First-principles data

formula & space group & case & functional & remark & photon energy at which the absorption coefficient reaches 1 μm⁻¹ [eV] \\
\hline
tetragonal Be$_8$P$_2$Se$_5$ & P4$_2$/nmc & - & r2SCAN+rVV10 with independent particles and HSE06's gap, where absorption reaches 1 per μm & 1.08 eV above the gap & 2.80 \\
tetragonal LiBeAs & P4/nmm & gap: HSE06, wavelength: 589, thickness: 500 & r2SCAN with independent particles and HSE06's gap, where absorption reaches 1 per μm & by direct transitions alone, 1.20 eV above the indirect gap & 2.78 \\
wurtsalt ZnZrN$_2$ & - & - & r2SCAN+D4 with independent particles and r2SCAN+D4's gap, where absorption reaches 1 per μm & by direct transitions alone, 0.63 eV above the indirect gap & 3.12 \\
Ba3GeS5 & Pnma & - & r2SCAN+rVV10 with independent particles and HSE06's gap, where absorption reaches 1 per μm & by direct transitions alone, 0.17 eV above the indirect gap & 3.34 \\
orthorhombic GeS & Imm2 & - & an independent-particle absorption spectrum (r2SCAN+D4, shifted to HSE06's gap) & by direct transitions alone, 1.18 eV above the indirect gap & 2.45 \\
monoclinic Sr$_3$Ga$_2$Se$_6$ & C2/c & - & r2SCAN+rVV10 with independent particles and HSE06's gap, where absorption reaches 1 per μm & - & 3.20 \\
orthorhombic TiO(SO$_4$) & Pnma & - & r2SCAN with independent particles and HSE06's gap, where absorption reaches 1 per μm & - & 3.72 \\
trigonal InGa$_3$SeS$_3$ & P3m1 & gap: own, wavelength: 589, thickness: 500 & r2SCAN with independent particles and vdW-DF-cx's gap, where absorption reaches 1 per μm & - & 1.50 \\